When CsB3H8 (space group Cmcm) is calculated with LDA, the calculated largest energy gap near the Fermi level is 5.645 eV and the calculated highest occupied to lowest unoccupied eigenvalue gap is 5.645 eV.